First-principles data

At the r²SCAN + T-matrix and Boltzmann transport level, the Zr_Zn defect in indium gallium zinc oxide (R3m) (modeled as ordered, 1 x 10^20 defects per cm^3 of charge +2, ignoring phonon scattering by free carriers, mean over all directions) (remark: this method missed its lab check on dopants that give free carriers; the defect's scattering is probably a little low; the real, disordered material conducts heat much less well) shows a kL (T = 200 K) of 36.0 W/m·K, a kL (T = 400 K) of 15.7 W/m·K and a kL (T = 600 K) of 10.2 W/m·K.